First-principles data

At the PBE level, monoclinic ZrBe in C2/m, no. 12 shows a mean atomic volume of 16.3 Å³ per atom.
According to PBE, tetragonal SnSi2 in I-4m2, no. 119 has a cell length a of 4.139 Å and a c-axis lattice parameter of 17.63 Å.
At the r²SCAN level, a 2D slab of rhombohedral SnSb2Te4 in R-3m, no. 166 (1 layer) shows an IP of 4.99 eV.
According to MEAM (force field), trigonal MnFeCo in P3m1, no. 156 has a VRH shear modulus G of 55.68 GPa, a VRH-averaged elastic modulus E of 151.1 GPa, a C11 of 264.7 GPa, a C12 of 132.8 GPa, a C13 of 122.2 GPa and a C33 of 293.4 GPa.
According to PBEsol, trigonal HfAl2Ru3 in P-3m1, no. 164 has a longitudinal wave velocity of the polycrystalline aggregate of 5.842 km/s, a polycrystalline transverse sound velocity of 3.142 km/s and a Debye characteristic temperature from elastic data of 430.2 K.
According to PBE+D3(BJ), a Br dopant on a S site (next to 1 Cu and 3 Ga) in orthorhombic CuGaS2 in Pmn21, no. 31 (1 in 16) has a cell length a of 3.875 Å, a unit-cell parameter b of 7.518 Å, a c-axis lattice parameter of 5.275 Å, an average bond length at the dopant site (4 nearest neighbors) of 2.722 Å and a relative change in mean atomic volume of 2.907 %.
At the PBEsol level, monoclinic K2NaN9 in C2/m, no. 12 shows a static relative permittivity of 4.7.
At the PET-MAD-S 1.6 (machine-learned potential) level, a neutral missing Cu atom in tetragonal Zr2CuSe4 in I41/amd, no. 141 (28-atom cell, from the pure elements) shows an E_form of -0.60 eV.
At the LDA level, tetragonal CoNiSi4(101) in P4/mmm, no. 123 (6.2 Å film) (remark: doubtful: it includes the strain energy of another functional's geometry) shows a γ_surf of 1.57 J m-2.
According to PBE, orthorhombic In3PAsSb(100) in Imm2, no. 44 (4.4 Å film) has a CBM depth below vacuum of 3.74 eV.
At the optB88-vdW level, the (11-20) surface of delafossite CuGaO2 in R-3m (8.9 Å film) (remark: doubtful: it includes the strain energy of another functional's geometry) shows a γ_surf of 1.20 J m-2.
At the revPBE level, the (010) surface of IrMoO5 in Amm2 (3.9 Å film) shows an electron work function of 5.50 eV.